| formula | case | method | remark | result |
|---|---|---|---|---|
| Si2H6* → SiH3SiH2* + H* on Ru(0001) already carrying 5.9 × 10¹⁴ Cl adatoms/cm² | 1.02 nm² cell | rev-vdW-DF2 | - | stretched Si-H bond length in the TS geometry (bond breaking) 2.42 Å; ν_imag of the transition state (magnitude, slab frozen) 238 1/cm; net adsorbate charge at the transition state from Bader analysis 0.60 e; ZPE correction to the forward barrier -0.04 eV |
| elementary step Si3H8* → SiH3SiHSiH3* + H* on the Cl-precovered (8.8 per nm²) Si-terminated RhSi(011) surface of MnP type, axes b < a < c | 1.58 nm² cell | rev-vdW-DF2 | the barrier may be far too high, as the path may not begin at the reactant's lowest pose; the layer rearranges into a higher form than its reference, and a lower one may exist; the barrier may be too low, as DFT didn't follow the whole path | stretched Si-H bond length in the TS geometry (bond breaking) 1.93 Å; ν_imag of the transition state (magnitude, slab frozen) 310 1/cm; net adsorbate charge at the transition state from Bader analysis 0.30 e; ZPE correction to the forward barrier -0.05 eV |
| SiH3CH3* → SiH2CH3* + H* over Si-terminated tetragonal WSi2(112) in the presence of 4.8 CH3 per nm² | 1.24 nm² cell | rev-vdW-DF2 | the surface itself rearranges; the layer rearranges into a higher form than its reference, and a lower one may exist; the barrier may be too low, as DFT didn't follow the whole path; DFT didn't follow the whole path | stretched Si-H bond length in the TS geometry (bond breaking) 2.02 Å; ν_imag of the transition state (magnitude, slab frozen) 257 1/cm; net adsorbate charge at the transition state from Bader analysis -0.43 e; ZPE correction to the forward barrier -0.07 eV |
| surface reaction SiHCl3* → SiCl3* + H* on silicon-terminated CoSi2(111) precovered with 1.3 iPr-amd/nm² | 1.49 nm² cell, iPr-amd: N,N'-diisopropylacetamidinate | rev-vdW-DF2 | - | stretched Si-H bond length in the TS geometry (bond breaking) 1.69 Å; ν_imag of the transition state (magnitude, slab frozen) 586 1/cm; net adsorbate charge at the transition state from Bader analysis -0.41 e; ZPE correction to the forward barrier -0.13 eV |
| Si3H8* → SiH3SiH2SiH2* + H* on F-precovered, Si-terminated tetragonal MoSi2(112) (14.5 F/nm²) | 1.24 nm² cell | rev-vdW-DF2 | the layer has a lower arrangement that the search missed; the barrier may be far too high, as the path may not begin at the reactant's lowest pose; the surface itself rearranges; counts from the reactant's rearranged layer; the top may be too high, as its layer is in a higher form than the reactant's; may include a further rebuilding of the surface | stretched Si-H bond length in the TS geometry (bond breaking) 1.65 Å; ν_imag of the transition state (magnitude, slab frozen) 103 1/cm; net adsorbate charge at the transition state from Bader analysis 0.17 e; ZPE correction to the forward barrier -0.02 eV |
| decomposition of adsorbed SiH3N(CH3)2 to adsorbed SiH2N(CH3)2 and adsorbed H on silicon-terminated C54 TiSi2(111) with 5.9 preadsorbed iodine atoms per square nanometer | 1.36 nm² cell | rev-vdW-DF2 | the layer has a lower arrangement that the search missed; the saddle has no imaginary mode on a rigid slab; the surface itself rearranges | stretched Si-H bond length in the TS geometry (bond breaking) 2.00 Å; net adsorbate charge at the transition state from Bader analysis -1.01 e; ZPE correction to the forward barrier 0.01 eV |
| H transfer to the surface (Si3H8* → SiH3SiH2SiH2* + H*) on the Si-terminated TaSi2(10-12) slab with a preadsorbed Cl layer of 9.2 atoms nm⁻² | 1.53 nm² cell | rev-vdW-DF2 | the layer has a lower arrangement that the search missed; the surface itself rearranges; the layer rearranges into a higher form than its reference, and a lower one may exist; may include a further rebuilding of the surface; the layer is metastable; getting through the layer probably has a higher barrier | stretched Si-H bond length in the TS geometry (bond breaking) 1.97 Å; ν_imag of the transition state (magnitude, slab frozen) 319 1/cm; net adsorbate charge at the transition state from Bader analysis -0.39 e; ZPE correction to the forward barrier -0.05 eV |
| the reaction SiH4* → SiH3* + H* on Ru/Si-terminated CsCl-type RuSi(110) precovered with 6.2 CO per nm² | 0.97 nm² cell | rev-vdW-DF2 | - | stretched Si-H bond length in the TS geometry (bond breaking) 3.29 Å; ν_imag of the transition state (magnitude, slab frozen) 417 1/cm; net adsorbate charge at the transition state from Bader analysis -0.26 e; ZPE correction to the forward barrier -0.05 eV |